- Cu₂SbCl₆ (No. 5): r2SCAN+U+rVV10 saturation magnetization 0.053 T
- Zn₂Rh₃Hf₂ (No. 12): DFT (r2SCAN) Zn quadrupolar coupling magnitude 16.7 MHz, Zn NQR frequency ν_NQR (highest line) 4.73 MHz
- Sb₂I₂F₁₁ (No. 5): r2SCAN+rVV10 D(EF) 0.18 per eV per atom
- Cs₄HTeBr (No. 107): r2SCAN+rVV10 cell volume per atom 43.9 A^3/atom
- Ni3Mn2Sb(PO4)6 (P1): r2SCAN+U 3d-projected local density of states at the Fermi level per eV per nickel atom 0.084, 3d-projected local density of states at the Fermi level per eV per manganese atom 0.065, 5s-projected local density of states at the Fermi level per eV per antimony atom 0.00, 5p-projected local density of states at the Fermi level per eV per antimony atom 0.001, 3p-projected local density of states at the Fermi level per eV per phosphorus atom 0.002, 2p-projected local density of states at the Fermi level per eV per oxygen atom 0.049
- FeGdPoO₆ (No. 163): r2SCAN+U E_hull 55 meV per atom, crystallographic density Dx 7.11 g/cm^3
- CuPt₂Fe (No. 139): DFT (r2SCAN) lightness (L*) 84, a* value -1, b* (CIELAB color) 0.00, CIE 1976 a,b chroma 1
- Al₅Pd₄La₂ (No. 69): DFT (r2SCAN) reflectivity (450 nm) 45 %, reflectivity (550 nm) 50 %, reflectivity (633 nm) 53 %, reflectivity (650 nm) 53 %
- Pt₃CoLa₂As₄ (No. 115): DFT (r2SCAN) Co quadrupolar coupling magnitude 51.7 MHz, Co NQR frequency ν_NQR (highest line) 11.1 MHz
- Zr2FeCoIr2Al2 (P-4m2): DFT (r2SCAN) total DOS at the Fermi energy calculated with SOC 0.14 per eV per atom, cohesive energy per atom with spin-orbit coupling (SOC) 5.77 eV atom⁻¹
- NiV₂Ti (No. 99): DFT (r2SCAN) number of electrons in occupied 3d states per Ti atom 3.0, mean energy of the filled titanium 3d states measured from the Fermi level -1.73 eV, number of electrons in occupied 3d states per V atom 4.0, mean energy of the filled vanadium 3d states measured from the Fermi level -1.63 eV, number of electrons in occupied 3d states per Ni atom 8.8, mean energy of the filled nickel 3d states measured from the Fermi level -2.47 eV
- La8As3SeS4 (R-3m): r2SCAN+rVV10 reflectance dip wavelength 700 nm, reflectance at the dip 5 %